Calculated properties

| Crystal | Symmetry | Method | Result |
|---|---|---|---|
| Li3SbSe3 | R3c | DFT-r2SCAN | calculated Eg^dir (with SOC) 2.49 eV |
| C8H7BF3K | Pca2_1 | r²SCAN+rVV10 | linear pressure coefficient of Eg -88.1 meV/GPa; calculated bandgap volume deformation potential αV 0.92 eV; calculated logarithmic volume derivative of the minimum direct bandgap 0.93 eV; bulk modulus B 10.4 GPa |